At the optB88-vdW//r2SCAN+rVV10 level, the reaction [C4H7O]* + Ru(EtCp)2 → EtCp* + [C4H7O]Ru(EtCp)* (Ru(EtCp)2 = bis(ethylcyclopentadienyl)ruthenium) at a full inhibitor layer of butanal (bound by butanal → C4H7O* + ½ H2; 5.9 per nm²) on bare Mo(110) (1.54 nm² cell) (remark: not checked against measurements; from a constrained structure, not a true saddle) shows a transition-state energy (relative to the separated reactants) of 7.78 eV and an activation barrier (from the adsorbed state) of 8.56 eV.
According to optB88-vdW//r2SCAN+rVV10, the reaction Ru(tmm)(CO)3 → Ru(tmm)(CO)2* + CO (Ru(tmm)(CO)3 = tricarbonyl(trimethylenemethane)ruthenium) at a full inhibitor layer of butylphosphonic acid (bound by BuPO3H2 + OH* → PC4H10O3* + H2O; 3.3 per nm²), less one molecule per cell, on non-crystalline HfO₂ with 6.7 surface OH groups per square nanometer (1.19 nm² cell) (remark: not checked against measurements; an unconfirmed saddle; one patch of a glass that a learned potential made) has a transition-state energy (relative to the separated reactants) of 1.05 eV, an activation barrier (from the adsorbed state) of 2.05 eV and a shift of the transition-state energy by the inhibitor (inhibited less uninhibited surface, each at its best site) of 0.47 eV.